Crystal & Symmetry & System & Functional & Remark & Result \\
\hline
CSi & P6$_3$mc & slip by 1/3[1-100] on (0001), 6H polytype, glide set, 3% compressive strain normal to the plane, work against the constant normal stress included & r²SCAN & not checked against measurements & γ$_{us}$ (normal relaxation only) 3322 mJ/m²; fraction of the full slip at which the generalized stacking fault energy peaks, relaxed only along the normal 0.5; ideal shear strength (atoms relaxed only normal to the slip plane) 59.47 GPa; GSFE at full slip (normal relaxation only) 2.6 mJ/m² \\
AlAs & F$\bar{4}$3m & slip by 1/2[1-10] on (111), glide-set slip & r²SCAN & not checked against measurements & γ$_{us}$ (normal relaxation only) 3902 mJ/m²; fraction of the full slip at which the generalized stacking fault energy peaks, relaxed only along the normal 0.5; ideal shear strength (atoms relaxed only normal to the slip plane) 35.86 GPa \\
AsGa & P6$_3$mc & slip by 1/3[-12-10] on (10-10), narrowly spaced planes, interplanar spacing 1.15 Å & LDA on r²SCAN geometries & not checked against measurements & unstable stacking-fault energy, also relaxed sideways 1683 mJ/m² \\
AsIn & F$\bar{4}$3m & slip by 1/2[1-10] on (111), shuffle set, normal strain of +3% (positive = tensile), energies as enthalpies at that constant normal stress & LDA on r²SCAN geometries & not checked against measurements & γ$_{us}$ (normal relaxation only) 797 mJ/m² \\
InP & F$\bar{4}$3m & slip by 1/6[11-2] on (111), slip between the narrowly spaced planes (glide set), 3% out-of-plane compression, p–V-type work against that constant normal stress counted & HSE06 on r²SCAN geometries & not checked against measurements & γ$_{us}$ (normal relaxation only) 1229 mJ/m²; GSFE at full slip (normal relaxation only) 21.4 mJ/m² \\
GaP & F-43m & slip by 1/2[1-10] on (111), in the glide set & HSE06 on r²SCAN geometries & not checked against measurements & unstable stacking-fault energy, also relaxed sideways 1447 mJ/m² \\
C & Fd$\bar{3}$m & slip by 1/2[1-10] on (111), shuffle-type slip, both in-plane axes elongated by 2% & PBEsol on r²SCAN geometries & not checked against measurements & γ$_{us}$ (normal relaxation only) 9576 mJ/m² \\